Computed values

Compound; Case; Functional; Remark; Result
β-ZrF4(-111) surface; ligand transfer F* + GaCl3 → Cl* + GaFCl2, which hands Cl to a top Zr atom (originally bonded to 6 F), 1.80 nm² surface cell; transition-state theory on rev-vdW-DF2//r2SCAN+rVV10; "r2SCAN+rVV10 missed its lab check on barriers; a higher saddle may lie on the way; a lower path may exist; the barrier may be largely the molecule's release from another site; the products lie above the transition state"; "base-10 logarithm of the forward rate per unoccupied site in s⁻¹, from the gas at 1 Torr, 150 °C 0.5; base-10 logarithm of the forward rate per unoccupied site in s⁻¹, from the gas at 1 Torr, 250 °C 0.3; base-10 logarithm of the forward rate per unoccupied site in s⁻¹, from the gas at 1 Torr, 350 °C 0.3; log10 k_ads→TS (s⁻¹) at 150 °C, adsorbed state as reactant 4.3; log10 k_ads→TS (s⁻¹) at 250 °C, adsorbed state as reactant 5.8; log10 k_ads→TS (s⁻¹) at 350 °C, adsorbed state as reactant 6.8"
α-cristobalite SiO2(101) with 4.9 single silanols per nm²; "etch step (*O)SiCl3 + Cl2(g) → *OCl + SiCl4(g) (Cl2 breaking the last Si-O back bond; once the site has reacted with 2 HCl), 1.63 nm² cell"; transition-state theory on HSE06-D3(BJ)//r2SCAN+rVV10 with a ωB97M-V cluster correction; "r2SCAN+rVV10 missed its lab check on barriers; a lower path may exist"; "log10 of the forward rate per vacant site (s⁻¹) from the gas at a reactant partial pressure of 1 Torr and 25 °C -51.4; log10 of the forward rate per vacant site (s⁻¹) from the gas at a reactant partial pressure of 1 Torr and 250 °C -28.5; log10 of the forward rate per vacant site (s⁻¹) from the gas at a reactant partial pressure of 1 Torr and 600 °C -16.2; log10 of the elementary-step rate constant in s⁻¹ from the adsorbed state at T = 25 °C -46.0; log10 of the elementary-step rate constant in s⁻¹ from the adsorbed state at T = 250 °C -21.5; log10 of the elementary-step rate constant in s⁻¹ from the adsorbed state at T = 600 °C -8.4"
amorphous Al2O3 (bare surface); etch step PF3(g) → F (on 1 Al) + PF2 (on 1 O) (PF3 breaking its P-F bond), 1.11 nm² surface cell; transition-state theory on RPBE//r2SCAN+rVV10; "not checked against measurements; one patch of a glass that a learned potential made"; "log10 of the forward rate per vacant site (s⁻¹) from the gas at a reactant partial pressure of 1 Torr and 600 °C 1.5; log10 of the elementary-step rate constant in s⁻¹ from the adsorbed state at T = 25 °C 10.9; log10 of the elementary-step rate constant in s⁻¹ from the adsorbed state at T = 250 °C 11.6"
Ge(100)-(2×1) with one SH and one H on each dimer, all SH on the same side of the dimer row; etch step (*Ge)2(*GeH)Ge(SH) + HBr(g) → (*Ge)2GeBr(SH) + *GeH2 (HBr breaking the Ge-Ge dimer bond), site Ge starting with bonds to S at 2.26 Å and to Ge at 2.45, 2.46, 2.50 Å, 1.28 nm² cell; transition-state theory on RPBE//r2SCAN+rVV10; "r2SCAN+rVV10 missed its lab check on barriers; a lower path may exist"; "base-10 logarithm of the forward rate per unoccupied site in s⁻¹, from the gas at 1 Torr, 25 °C -21.3; base-10 logarithm of the forward rate per unoccupied site in s⁻¹, from the gas at 1 Torr, 250 °C -11.0; base-10 logarithm of the forward rate per unoccupied site in s⁻¹, from the gas at 1 Torr, 600 °C -5.3"
otherwise H-covered 2×1 surface of 3C-SiC(001); reaction SiH3CH3(g) → SiH2CH3* + H* (dissociative adsorption) at the two atoms of one dimer (bare Si and bare Si), 1.52 nm² surface cell; transition-state theory on rev-vdW-DF2//r2SCAN+rVV10; r2SCAN+rVV10 missed its lab check on barriers; "log10 of the rate in s⁻¹ per unoccupied site for gas-phase reactant at 1 Torr crossing the barrier at 1100 °C 3.0; log10 of the rate in s⁻¹ per unoccupied site for gas-phase reactant at 1 Torr crossing the barrier at 1350 °C 2.9; log10 of the rate in s⁻¹ per unoccupied site for gas-phase reactant at 1 Torr crossing the barrier at 1600 °C 2.9; log10 k_ads→TS (k in s⁻¹) at 1100 °C 11.9; log10 k_ads→TS (k in s⁻¹) at 1350 °C 12.0; log10 k_ads→TS (k in s⁻¹) at 1600 °C 12.1"
Si(111) surface covered with adsorbed hydrogen; reaction CH3(g) + H* → CH4(g) (abstraction by a radical) at a surface Si atom, 1.15 nm² surface cell; transition-state theory on r2SCAN+rVV10; this method missed its lab check on barriers; "log10 of the rate in s⁻¹ per unoccupied site for gas-phase reactant at 1 Torr crossing the barrier at 400 °C 3.9; log10 of the rate in s⁻¹ per unoccupied site for gas-phase reactant at 1 Torr crossing the barrier at 600 °C 4.0; log10 of the rate in s⁻¹ per unoccupied site for gas-phase reactant at 1 Torr crossing the barrier at 800 °C 4.2; log10 of the rate in s⁻¹ per unoccupied site for gas-phase reactant at 1 Torr crossing the barrier at 1000 °C 4.3"
β-Si3N4(0001) with 6.0 NH2 and 6.0 NH per nm²; "reaction N-SiH2Cl* + H → N-SiH2* + HCl (ligand's removal by a hydrogen atom; following N-H* + SiH2Cl2 → N-SiH2Cl* + HCl; the grafted Si is bonded to one NH of the surface), 1.50 nm² cell"; transition-state theory on ωB97M-V//r2SCAN+rVV10 with a CCSD(T) cluster correction; "not checked against measurements; a lower path may exist"; "log10 of the rate in s⁻¹ per unoccupied site for gas-phase reactant at 1 Torr crossing the barrier at 100 °C -7.4; log10 of the rate in s⁻¹ per unoccupied site for gas-phase reactant at 1 Torr crossing the barrier at 200 °C -4.6; log10 of the rate in s⁻¹ per unoccupied site for gas-phase reactant at 1 Torr crossing the barrier at 300 °C -2.9; log10 of the rate in s⁻¹ per unoccupied site for gas-phase reactant at 1 Torr crossing the barrier at 400 °C -1.6"
hydroxylated anatase TiO2(001) surface with a terminal OH density of 4.7 nm⁻²; reaction OH* + H2O2 → OOH* + H2O (surface group's replacement), 1.28 nm² surface cell; transition-state theory on ωB97M-V//r2SCAN+rVV10; "not checked against measurements; a higher saddle may lie on the way; the products lie above the transition state"; "log10 of the rate in s⁻¹ per unoccupied site for gas-phase reactant at 1 Torr crossing the barrier at 100 °C 1.7; log10 of the rate in s⁻¹ per unoccupied site for gas-phase reactant at 1 Torr crossing the barrier at 200 °C 1.5; log10 of the rate in s⁻¹ per unoccupied site for gas-phase reactant at 1 Torr crossing the barrier at 300 °C 1.4; log10 of the rate in s⁻¹ per unoccupied site for gas-phase reactant at 1 Torr crossing the barrier at 400 °C 1.4; log10 k_ads→TS (k in s⁻¹) at 100 °C 4.9; log10 k_ads→TS (k in s⁻¹) at 200 °C 6.7"
clean (2×1)-reconstructed Si0.5Ge0.5(001) under −2.0% epitaxial strain, matched to Si; "reaction PH3(g) → PH2* + H* (dissociative adsorption; PH2 goes to the Si atom and H to the Ge atom) at the two atoms of one dimer (bare Si and bare Ge), 2.36 nm² surface cell"; transition-state theory on HSE06-D3(BJ)//r2SCAN+rVV10; "r2SCAN+rVV10 missed its lab check on barriers; one random arrangement of the alloy"; "log10 of the rate in s⁻¹ per unoccupied site for gas-phase reactant at 1 Torr crossing the barrier at 400 °C 4.8; log10 of the rate in s⁻¹ per unoccupied site for gas-phase reactant at 1 Torr crossing the barrier at 600 °C 4.3; log10 of the rate in s⁻¹ per unoccupied site for gas-phase reactant at 1 Torr crossing the barrier at 800 °C 3.9; log10 of the rate in s⁻¹ per unoccupied site for gas-phase reactant at 1 Torr crossing the barrier at 1000 °C 3.8; log10 k_ads→TS (k in s⁻¹) at 400 °C 5.7; log10 k_ads→TS (k in s⁻¹) at 600 °C 7.2"
GaSb(110) (clean surface); "etch step *GaBr + HBr(g) → *GaBr-Br + H (on 1 Sb), where Br is shared with Ga (HBr splitting its H-Br bond; once the site has reacted with 1 HBr), 1.58 nm² surface cell"; transition-state theory on HSE06-D3(BJ)//r2SCAN+rVV10; "not checked against measurements; a barrierless path may exist; a higher saddle may lie on the way; the molecule first splits at other atoms; the saddle covers only a later part of the step"; "log10 of the forward rate per vacant site (s⁻¹) from the gas at a reactant partial pressure of 1 Torr and 250 °C 4.4; log10 of the forward rate per vacant site (s⁻¹) from the gas at a reactant partial pressure of 1 Torr and 600 °C 3.8; barrier-crossing rate constant from the first point on the reaction path at 25 °C, expressed as log10(k/s⁻¹) -4.9; barrier-crossing rate constant from the first point on the reaction path at 250 °C, expressed as log10(k/s⁻¹) 2.6; barrier-crossing rate constant from the first point on the reaction path at 600 °C, expressed as log10(k/s⁻¹) 6.6"
clean GaAs (110); "reaction H2O(g) → OH* + H* (dissociative adsorption; OH goes to the Ga atom and H to the As atom) at two top atoms that face each other across a trough (bare Ga and bare As), 1.35 nm² surface cell"; transition-state theory on r2SCAN+rVV10; this method missed its lab check on barriers; "log10 of the rate in s⁻¹ per unoccupied site for gas-phase reactant at 1 Torr crossing the barrier at 400 °C 2.9; log10 of the rate in s⁻¹ per unoccupied site for gas-phase reactant at 1 Torr crossing the barrier at 550 °C 2.9; log10 of the rate in s⁻¹ per unoccupied site for gas-phase reactant at 1 Torr crossing the barrier at 700 °C 2.8; log10 k_ads→TS (k in s⁻¹) at 400 °C 6.8; log10 k_ads→TS (k in s⁻¹) at 550 °C 7.9; log10 k_ads→TS (k in s⁻¹) at 700 °C 8.7"
OH-covered wurtzite ZnO(0001) with 5.6 bridging OH groups per nm²; "reaction O-SnCl3* + H2O → O-SnCl2(OH)* + HCl (co-reactant's ligand exchange; following O-H* + SnCl4 → O-SnCl3* + HCl; the grafted Sn is bonded to one O and one OH of the surface), 1.08 nm² surface cell"; transition-state theory on RPBE//r2SCAN+rVV10; "r2SCAN+rVV10 missed its lab check on barriers; a higher saddle may lie on the way; the barrier may be largely the molecule's release from another site; the polar slab has an unscreened field; the products lie above the transition state; the saddle may be that of another motion"; "log10 of the rate in s⁻¹ per unoccupied site for gas-phase reactant at 1 Torr crossing the barrier at 300 °C -0.2; log10 of the rate in s⁻¹ per unoccupied site for gas-phase reactant at 1 Torr crossing the barrier at 400 °C 0.2; log10 k_ads→TS (k in s⁻¹) at 100 °C 0.4; log10 k_ads→TS (k in s⁻¹) at 200 °C 3.3; log10 k_ads→TS (k in s⁻¹) at 300 °C 5.2; log10 k_ads→TS (k in s⁻¹) at 400 °C 6.5"